DFT results

With hybrid DFT (HSE06), we obtain for Cd₃TeS₂ in Fdd2 a complexity factor of the holes in HSE06 of 0.9, a hole mass in HSE06, in the lightest direction of 0.61 mₑ, a hole mass in HSE06, in the heaviest direction of 1.66 mₑ, a least vertical distance from the holes' band to the next, near its edge, in HSE06 of 0.04 eV, an assured complexity factor of the holes in HSE06 of 0.9 and an assured density-of-states mass of the holes in HSE06 of 0.77 mₑ.